DFT results

Within r2SCAN+rVV10, the band of the antisymmetric Si-O stretch of O bonded to two Si (one mode per cell) at the reacting site before the step O-SiMe3* + WF6 → O-WF5* + SiMe3F (earlier: SiMe3(NMe2) binds at O-H and loses NMe2 as HNMe2) on α-cristobalite SiO2(101) with 4.9 single silanols per nm² (1.6 nm² cell) is found to have an average interatomic distance in the bonds that stretch of 1.626 angstrom and a Cartesian interatomic force constant along the bond of 25.6 eV/Å².

The band of the antisymmetric Ge-H stretch of GeH3 bonded to Si (mixed with the antisymmetric Ge-H stretch of GeH3 bonded to Ge; 2 modes per cell) at the reacting site after the step Ge2H6(g) → GeH3* + GeH3* (at the two atoms of one dimer (bare Si and bare Ge)) on (001) face of silicon (2×1 structure, rest of the surface covered with H) (2.4 nm² surface cell) was studied in r2SCAN+rVV10 (remark: the product may have lower forms), where its average interatomic distance in the bonds that stretch equals 1.530 angstrom and its Cartesian interatomic force constant along the bond equals 15.6 eV/Å².

Within PBEsol, the band of the Ga-O stretch of OH bonded to Ga (one mode per cell) at the reacting site before the step O-H* + SiH3(NiPr2) → O-SiH3* + HNiPr2 on amorphous InGaZnO4 with 6.9 OH per nm² (1.2 nm² cell) (remark: one small patch, and a learned potential made the glass) is found to have an average interatomic distance in the bonds that stretch of 1.785 angstrom.

The band of the Si-H stretch of SiH2 bonded to three Ir (the higher in wavenumber of 2 such; one mode per cell) at the reacting site before the step SiH3* → SiH2* + H* (earlier: SiH4 dissociates at its bond to H) on bare iridium (111) substrate (1.0 nm² surface cell) was studied in r2SCAN+rVV10 (remark: one H had left the Si atom beforehand, which the equation doesn't show), where its average interatomic distance in the bonds that stretch equals 1.488 angstrom and its Cartesian interatomic force constant along the bond equals 16.1 eV/Å².

Within r2SCAN+rVV10, the band of the Hf-O stretch of O bonded to two Al and Hf (mixed with the Al-O stretch of O bonded to two Al and Hf; one mode per cell) at the reacting site after the step O-H* + HfI4 → O-HfI3* + HI on hydroxylated α-Al₂O₃(0001) surface with 15.3 bridging OH groups per nm² (1.4 nm² surface cell) (remark: the product may have lower forms) is found to have an average interatomic distance in the bonds that stretch of 1.951 angstrom, a Cartesian interatomic force constant along the bond of 16.9 eV/Å² and a fraction of the band's vibrational character from the assigned motion of 54 %.

The band of the C-C stretch of CH bonded to two C and Mo (mixed with the C-C stretch of CH bonded to two C and two Mo; bend of CH bonded to two C and two Mo; one mode per cell) at the reacting site after the step RuCp2 → Ru(C5H5)* + C5H5* on bare Mo(110) (1.1 nm² cell) was studied in PBEsol (remark: the product may have lower forms), where its average interatomic distance in the bonds that stretch equals 1.446 angstrom.

Within r2SCAN+rVV10, the band of the Si-N stretch of NH2 bonded to Si (mixed with the motion of the slab's own bonds; 9 modes per cell) on β-Si3N4(0001) with 6.0 NH2 and 6.0 NH per nm² (1.5 nm² cell) is found to have an average interatomic distance in the bonds that stretch of 1.728 angstrom, a Cartesian interatomic force constant along the bond of 20.2 eV/Å² and a fraction of the band's vibrational character from the assigned motion of 78 %.

The band of the Mo-O stretch of O bonded to Mo (one mode per cell) at the reacting site after the step N-H* + MoO2Cl2 → N-MoO2Cl* + HCl on aminated monoclinic HfO₂(001) covered with bridging NH₂ (3.8 per nm²) and bridging OH (3.8 per nm²) (1.1 nm² surface cell) was studied in r2SCAN+rVV10 (remark: the product may have lower forms), where its average interatomic distance in the bonds that stretch equals 1.678 angstrom and its Cartesian interatomic force constant along the bond equals 50.5 eV/Å².

Within PBEsol, the band of the W-F stretch of F bonded to Ru and W (2 modes per cell) at the reacting site after the step WF4* → WF3* + F* (earlier: WF6 dissociates at its bond to F, then the fragment gives F to the face) on bare ruthenium (0001) substrate (1.0 nm² surface cell) (remark: the product may have lower forms) is found to have an average interatomic distance in the bonds that stretch of 1.959 angstrom.

Within r2SCAN+rVV10, the band of the symmetric W-C stretch of C bonded to O and three W (one mode per cell) at the reacting site after the step Mo(CO)6 → Mo(CO)5* + CO* on bare tungsten (110) substrate (1.1 nm² surface cell) (remark: the product may have lower forms) is found to have an average interatomic distance in the bonds that stretch of 2.092 angstrom, a Cartesian interatomic force constant along the bond of 12.0 eV/Å² and a fraction of the band's vibrational character from the assigned motion of 69 %.

Within rev-vdW-DF2, the band of the Hf-O stretch of O bonded to Hf and three La (mixed with the La-O stretch of O bonded to Hf and three La; Hf-O stretch of O bonded to Hf and two La; one mode per cell) at the reacting site after the step HfCl4 → HfCl3* + Cl* on bare hexagonal La2O3(0001) (1.2 nm² cell) (remark: other bonds also changed, which the equation doesn't show; the product may have lower forms) is found to have an average interatomic distance in the bonds that stretch of 2.012 angstrom.

Within rev-vdW-DF2, the band of the antisymmetric C-H stretch of CH3 bonded to Si (the highest in wavenumber of 3 such; 2 modes per cell) at the reacting site after the step SiMe3(NMe2) → SiMe3* + NMe2* on bare GaN(10-10) (1.0 nm² cell) (remark: the product may have lower forms) is found to have an average interatomic distance in the bonds that stretch of 1.097 angstrom.